Calculated properties

crystal & system & method & remark & O 1s binding energy shift in the initial-state approximation, relative to the O mean in the pristine film [eV] & initial-state O 1s core-level shift (CLS) from the same atom's binding energy in the pristine structure [eV] \\
\hline
a-InGaZnO$_4$ (cooling rate 3 K/ps) & O atom (of a hydroxyl; neighbours Ga at 1.93 Å (which has 4 O), In at 2.25 Å (5 O), Zn at 2.27 Å (4 O); H at 1.018 Å; 1.02 Å from the defect) at interstitial H (charge -1; as a hydroxyl; nearest metals Zn at 2.4 Å, Ga at 2.5 Å, In at 2.6 Å, In at 2.7 Å and Zn at 3.0 Å) & DFT (r2SCAN) & not checked against measurements; a learned potential made the glass; it may ionize in a larger cell; metals trap two of the electrons, and in HSE06 such forms are almost never as stable as charge +1; includes a lasting rearrangement of the glass; without the cell's charged background, about 0.2 eV higher per unit of positive charge; with the core hole its sign may differ & 1.22 & 0.54 \\